| formula | system | method | remark | shortest bond length N-Si [Å] | longest bond length N-Si [Å] | bond length N-Hf (to the adsorbate) [Å] |
|---|---|---|---|---|---|---|
| clean β-Si₃N₄(101̄0) slab | surface N atom (bonded to 3 Si, and to Hf of the adsorbate; level with the adsorbate-free surface's top heavy atom; one of 2 alike) beside intact adsorbed HfCl4, coverage 0.76 per nm² | r2SCAN+rVV10 | partly dissociated, with a bond stretched by over 18%; at best metastable, as a reacted form is lower | 1.75 | 1.84 | 2.33 |